compound; space group; theory; hole self-trapping energy [eV]; depth of the self-trapped hole's level [eV]
LiNbO3-type zinc metatitanate; No. 161; r2SCAN; 0.26; 0.83